Simulation summary

Compound & Symmetry & Case & Theory & Remark & Result & expt. \\
\hline
Hf$_{2}$S$_{2}$SeTe & P1, no. 1 & - & SOGGA11 & - & electronic DOS in a window of about ±0.4 eV centered on the Fermi energy 0.140 states/eV per atom & - \\
FeCo$_{11}$Ni$_{3}$Cu$_{3}$ & P31m, no. 157 & middle pair & PET-OMat-S (machine-learned potential) & - & pair binding energy (negative = bound) 0.056 eV & - \\
copper indium sulfide & Pnma, no. 62 & - & PET-OMAD-S (machine-learned potential) & - & Hill shear modulus 26.72 GPa; Young's modulus (Voigt–Reuss–Hill average) 71.64 GPa; ν (Hill average) 0.340; polycrystalline longitudinal sound velocity 4.582 km/s; S-wave velocity of the polycrystalline material 2.254 km/s; elastic Debye temperature θ$_{D}$ 281.7 K & CuInS2 (I-42d): Debye temperature = 273 K (T -> 0 K) \\
Fe$_{7}$InCN & F$\bar{4}$3m, no. 216 & - & SevenNet-l3i5 (machine-learned potential) & - & mean atomic volume 11.0 Å3/atom & - \\
Y$_{2}$CBr$_{2}$ & R$\bar{3}$m, no. 166 & freestanding sheet, 1 layer & r2SCAN+D3(BJ)-ATM & - & ionisation energy 5.87 eV & - \\
NaCa3Ta4N8 & R-3m & - & r²SCAN & - & mean atomic volume 12.0 Å3/atom & - \\
Ru5Ni6Co & Immm & - & PET-OMat-S (machine-learned potential) & - & mean atomic volume 12.1 Å3/atom & - \\
Mg$_{2}$Cd$_{3}$S$_{5}$ & I$\bar{4}$m2, no. 119 & (100) face, 8.2 Å film & HSE & - & electron affinity 3.58 eV & - \\
CdZnSiO4 & Cm & neutral Cd vacancy (6-fold site), 28-atom cell & B3PW91 & doubtful & net spin magnetic moment per cell 2 μB & - \\
GeSb4STe6 & P-3m1 & Cd substituting for Sb (next to 6 Te), 1 in 16 & HSE & doubtful: it includes the strain energy of another functional's geometry & substitution energy -0.29 eV & - \\
TiCoSi & P-62m & Fe substituting for Co, 1 in 9 & GGA-PBEsol & - & electronic DOS in a window of about ±0.4 eV centered on the Fermi energy 0.695 states/eV per atom & - \\
ScV2B6 & P6/mmm & - & r²SCAN & - & mean atomic volume 8.4 Å3/atom & - \\
Cs$_{5}$HBr$_{4}$ & I4/mmm, no. 139 & (100) face, 10.1 Å film & HISS+SOC & - & ionisation energy 4.70 eV & - \\
Cu$_{2}$SiS$_{2}$Se & Imm2, no. 44 & (010) face, 22.0 Å film & vdW-DF-cx & - & ionisation energy 4.59 eV & - \\
W$_{6}$Mo & Fmmm, no. 69 & (010) face, 8.9 Å film & HSE & doubtful: it includes the strain energy of another functional's geometry & surface formation energy 3.76 J m-2 & - \\
SrH$_{4}$N$_{2}$ & I4$_{1}$/amd, no. 141 & (001) face, 10.9 Å film & optPBE-vdW & - & ionisation energy 4.04 eV & - \\
Ni$_{5}$Ge & Cmmm, no. 65 & - & LDA & - & electronic DOS in a window of about ±0.2 eV centered on the Fermi energy 1.250 states/eV per atom; spin polarization P close to the Fermi level -28.60 %; maximum atom-resolved spin moment 0.173 μB & - \\
AgTeF$_{6}$ & Fm$\bar{3}$m, no. 225 & (110) face, 9.1 Å film & r²SCAN & - & surface formation energy 0.21 J m-2 & - \\
Rb$_{2}$CdF$_{2}$Cl$_{2}$ & I4/mmm, no. 139 & - & GGA-PBEsol & - & hole effective mass m$_{h}$* harmonically averaged over directions 3.567 m_0; Hill shear modulus 12.38 GPa; Young's modulus (Voigt–Reuss–Hill average) 32.21 GPa; elastic modulus C$_{11}$ 58.20 GPa; elastic modulus C$_{12}$ 25.55 GPa & - \\
Rh$_{2}$PtNiAl$_{4}$ & R$\bar{3}$m, no. 166 & $\mathrm{Ni_{Pt}}$[0] defect, 32-atom cell, from the pure elements & SevenNet-0 (machine-learned potential) & - & defect formation enthalpy ΔH$_{f}$ 0.77 eV & - \\
Ti3Pt2Zn & Pmma & Hf substituting for Ti (next to 4 Pt, 4 Ti and 4 Zn), 1 in 12 & HSE & - & electronic DOS in a window of about ±0.4 eV centered on the Fermi energy 0.366 states/eV per atom; spin polarization P close to the Fermi level 16.76 % & - \\
Sc$_{2}$AlN$_{3}$ & P2$_{1}$/m, no. 11 & (100) face, 10.6 Å film & r²SCAN & - & surface formation energy 3.77 J m-2 & - \\
Mn$_{3}$Co$_{4}$Al & I4/mmm, no. 139 & $\mathrm{Zn_{Al}}$ defect, 1 in 4 & r²SCAN & - & substitution energy 1.69 eV & - \\
BeCd$_{3}$Te$_{3}$Se & R3m, no. 160 & - & GGA-PBEsol & - & hole effective mass m$_{h}$* harmonically averaged over directions 0.326 m_0; Hill shear modulus 18.18 GPa; Young's modulus (Voigt–Reuss–Hill average) 48.41 GPa; highest Γ-point phonon frequency of the simulation cell 423.3 cm-1; BeCd$_{3}$Se$_{4}$–BeCd$_{3}$Te$_{4}$ mixing energy (P$\bar{4}$3m endmembers as reference) 11.57 meV atom⁻¹; ν (Hill average) 0.332 & - \\
Nb11W & Immm & (001) surface, 9.8 Å film & HSE & - & electronic DOS in a window of about ±0.2 eV centered on the Fermi energy 0.813 states/eV per atom & - \\
B3N2P & C222 & - & r²SCAN & - & length of lattice vector a 3.964 angstrom; b 11.84 angstrom; c lattice constant 3.962 angstrom & - \\
4H-silver iodide & P6$_{3}$mc, no. 186 & freestanding sheet, 1 layer & rVV10 & - & cleavage energy E$_{cl}$ 0.30 J m-2 & - \\
WTiMo₂S₈ & Pmm2, No. 25 & neutral Mo vacancy (site 1 of 2), relative to the pure elements, supercell of 24 atoms & r2SCAN+D3(BJ) & - & defect formation enthalpy ΔH$_{f}$ 6.93 eV & - \\
TiNbCo$_{4}$Al$_{2}$ & P$\bar{4}$m2, no. 115 & $\mathrm{Ta_{Nb}}$ defect, 1 in 4 & vdW-DF2 & - & electronic DOS in a window of about ±0.4 eV centered on the Fermi energy 0.856 states/eV per atom & - \\
CoNi3Cu2 & P-3m1 & (0001) surface, 18.2 Å film & GGA-PBEsol & - & electronic DOS in a window of about ±0.2 eV centered on the Fermi energy 1.215 states/eV per atom; spin polarization P close to the Fermi level -71.43 %; maximum atom-resolved spin moment 1.808 μB & - \\
YErNi$_{6}$Si$_{4}$ & P6/mmm, no. 191 & - & r²SCAN & not the ground state & magnetic moment 0.31 μB per atom & - \\
IrAsTe & P2$_{1}$/c, no. 14 & (100) face, 12.4 Å film & r²SCAN & - & electron affinity 4.32 eV & - \\